With MGGAC, we obtain for intermetallic ScNiBi₂ in P4/nmm, tetragonal a density of states within about 0.2 eV of the Fermi energy of 0.582 states/eV per atom.

With PBEsol, we obtain for intermetallic NiCuAl in Imma, orthorhombic (P = 1.5 GPa) a density of states within about 0.2 eV of the Fermi energy of 0.497 states/eV per atom.

With PBEsol, we obtain for chromium iron telluride (CrFe₂Te₄) in Cm, monoclinic (in the CrV₂Te₄ lattice) a density of states within about 0.2 eV of the Fermi energy of 1.037 states/eV per atom, a spin polarisation of the electronic states near the Fermi level of -5.29 % and a maximum spin magnetic moment on a single atom of 2.506 μ_B.

Calculations on intermetallic CaSc₂In₄ in I4/mmm, tetragonal with PBEsol yield a density of states within about 0.2 eV of the Fermi energy of 0.841 states/eV per atom, a Hill-averaged shear modulus GH of 33.64 GPa, a VRH Young's modulus of 84.95 GPa, an elastic modulus C11 of 106.6 GPa, an elastic modulus C12 of 44.78 GPa and an elastic modulus C13 of 39.09 GPa.